Simulation summary

| formula | symmetry | system | method | remark | result |
|---|---|---|---|---|---|
| Bi2Sb2P3I3 | Cm, #8 | - | PBE+D3(BJ) | - | formation energy per atom 0.03 eV atom⁻¹ |
| B2 ruthenium monoaluminide | - | ε_[001] = -0.8%, uniaxial | PET-MAD-S 1.6 (machine-learned potential) | - | frequency of the lowest Γ-point optical mode (negative values denote imaginary frequencies) 321.1 cm-1 |
| Li4MoH4 | I4/m, #87 | - | DFT (PBEsol) | - | formation energy per atom -0.14 eV atom⁻¹ |
| NaYbTe2 | R-3m, #166 | - | DFT (PBEsol) | 4f levels left out | hole conductivity effective mass (directional harmonic mean) 0.287 m_e |
| CuGaSi | P4/nmm, #129 | - | PET-MAD-S 1.6 (machine-learned potential) | - | formation energy per atom 0.12 eV atom⁻¹ |
| LuGa2AlO6 | R3 | on the lattice of ScGa2AlO6 | DFT (PBEsol) | - | hole conductivity effective mass (directional harmonic mean) 1.775 m_e |
| BaH2 | Pnma | - | DFT (PBEsol) | - | frequency of the lowest Γ-point optical mode (negative values denote imaginary frequencies) 62.37 cm-1; average ε∞ 4.598; polarization-averaged long-wavelength refractive index 2.144 |
| trinickel aluminide (Ni3Al) | Fm-3m, #225 | with the lattice vectors of Ni3Sn | LAK | doubtful | DOS within ~0.2 eV of EF 1.192 states/eV per atom; spin polarization near the Fermi level -59.17 % |